cubic diamond (carbon), Si-vacancy complex (Si_C–V_C), charge +1, spin 1/2, about C2h symmetry, nucleus: C with 4 C at 1.53 to 1.54 Å, 2.46 Å from the atom with the most spin, mean of 4 alike by DD-PBE0 on HSE06 geometries → A_iso(¹³C) 6.74 MHz, axial component b of the carbon-13 hyperfine tensor (A∥ = a + 2b) 2.76 MHz, local spin population from Voronoi analysis 0.017 electrons
β-silicon carbide, Rh replacing Si, 3C polytype, charge 0, spin 1/2, about C3v symmetry, nucleus: C with 3 Si at 1.87 to 1.89 Å and 1 Rh at 1.99 Å, 1.99 Å from the atom with the most spin, mean of 3 alike by HSE06 hybrid DFT → A_iso(¹³C) -2.47 MHz, axial component b of the carbon-13 hyperfine tensor (A∥ = a + 2b) 3.79 MHz, local spin population from Voronoi analysis 0.037 electrons, p-projected spin magnetization within the atom's PAW sphere 0.011 electrons
α-alumina (R3̄c), C-Ge pair (C_Al–Ge_Al), charge +1, spin 1/2, about C3 symmetry, nucleus: C with 3 O at 1.39 Å, part of the defect and with the most spin by r2SCAN on HSE06 geometries (remark: in a test radical the isotropic part was over 25% off the all-electron value) → A_iso(¹³C) 436 MHz, axial component b of the carbon-13 hyperfine tensor (A∥ = a + 2b) 83.7 MHz
β-gallium oxide, C-Cl pair (C_O–Cl_O), charge 0, spin 1/2, on the O site with 3 Ga at a mean 1.91 Å and the O site with 4 Ga at a mean 2.01 Å, about Cs symmetry, nucleus: C with 4 Ga at 1.91 to 2.19 Å, part of the defect and with the most spin by r2SCAN on HSE06 geometries (remark: this charge is never the stable one; in a test radical the isotropic part was over 25% off the all-electron value) → A_iso(¹³C) 105 MHz, axial component b of the carbon-13 hyperfine tensor (A∥ = a + 2b) 59.5 MHz
zinc-blende InP (F-43m), C on P's site next to a vacancy of P, charge +1, spin 1/2, about Cs symmetry, nucleus: C with 4 In at 2.17 to 2.26 Å, part of the defect, 6.62 Å from the atom with the most spin by PBEsol on HSE06 geometries (remark: this charge is never the stable one) → A_iso(¹³C) 0.95 MHz, axial component b of the carbon-13 hyperfine tensor (A∥ = a + 2b) 0.63 MHz, local spin population from Voronoi analysis 0.006 electrons